Simulation summary

r²SCAN+rVV10 gives the 189Os Mössbauer parameters of OsOCl₂ (Immm) a quadrupole coupling (Os) of -25.37 mm/s, a field gradient Vzz (Os) of -35.6 ×10²¹ V/m² and a field gradient's asymmetry (Os) of 0.20.
r²SCAN gives Ag₂SrGeS₄ (I222) a rms displacement along one axis at 0 K (Ag) of 0.053 Å, a rms displacement along one axis at 0 K (Sr) of 0.051 Å, a rms displacement along one axis at 0 K (Ge) of 0.042 Å and a rms displacement along one axis at 0 K (S) of 0.056 Å.
r²SCAN gives AgGaGeO4 (I-4) a rms displacement at 298 K (O, c) of 0.124 Å and a rms displacement at 298 K (O, perpendicular to c) of 0.106 Å.
r²SCAN predicts that AuAgK₂O₄ (Amm2) has a field gradient Vzz (Ag) of 3.94 ×10²¹ V/m², a field gradient's asymmetry (Ag) of 0.01, a field gradient Vzz (Au) of -11.9 ×10²¹ V/m², a field gradient's asymmetry (Au) of 0.79, a quadrupole coupling size (Au) of 157 MHz and a highest NQR line (Au) of 86.4 MHz.
r²SCAN gives AuPdV (C2/c) a field gradient Vzz (Au) of -3.36 ×10²¹ V/m², a field gradient's asymmetry (Au) of 0.47, a quadrupole coupling size (Au) of 44.4 MHz and a highest NQR line (Au) of 23.0 MHz.
r²SCAN gives IrSrBN (P4/nmm) a daylight through a 10 nm film of 37 %.
HSE predicts that interstitial tantalum (Taᵢ) in gallium arsenide has a zero phonon line (hole capture at charge +1) of 0.89 eV, a relaxation energy (hole capture at charge +1) of 0.22 eV, a mean phonon energy (hole capture at charge +1) of 23 meV, an emission peak if radiative (hole capture at charge +1) of 0.67 eV and an emission width at 300 K (hole capture at charge +1) of 0.26 eV.
r²SCAN + spin-orbit coupling predicts that WMnIr2 (P4/mmm) has a magnetic anisotropy constant of -1.57 MJ/m³ and a magnetic anisotropy energy of -0.55 meV per magnetic atom.